Computed values

Formula; Method; Remark; Static relative permittivity εr
a-Si31.4Y9.4O24.3N35; r²SCAN; a learned potential made the glass; 10.2
a-Hf15.9Zr11.7Ba6.6Al4.7O45.9N15.3; r²SCAN; a learned potential made the glass; 20.2
a-Si25La10.5Al1.9O50.7N11.9; r²SCAN; a learned potential made the glass; 10.1
amorphous Ge31Sb22Se47; r²SCAN; a learned potential made the glass; 26.0
amorphous Zn75Sn13Ga12 oxide; r²SCAN; a learned potential made the glass; 12.8
a-InGeSe (atomic ratio In:Ge:Se = 11:26:63); r²SCAN; a learned potential made the glass; 12.6
a-Ca17.3Si17.3Al8.6O40.9N15.9; r²SCAN; a learned potential made the glass; 10.5
a-Hf28.4La4.5Sr1.7O65.3; r²SCAN; a learned potential made the glass; 19.5
amorphous Hf62Si38 oxynitride with 50% N; r²SCAN; a learned potential made the glass; 15.1
amorphous Si58Ca28Zr14 oxynitride with 26% N; r²SCAN; a learned potential made the glass; 10.0
a-Hf19.7Si10Zr3.7O66.7; r²SCAN; a learned potential made the glass; 12.5
a-GaSbSeS (atomic ratio Ga:Sb:Se:S = 29:18:29:24); r²SCAN; a learned potential made the glass; 16.3
a-Al28.6Si11.1O50.6N9.6; r²SCAN; a learned potential made the glass; 7.74
a-Hf0.68Lu0.32O1.84; r²SCAN; a learned potential made the glass; 17.8
a-Si19.3Ge8.3Al6.9O65.5; r²SCAN; a learned potential made the glass; 4.88
amorphous Si63Mg30B7 oxide; r²SCAN; a learned potential made the glass; 5.70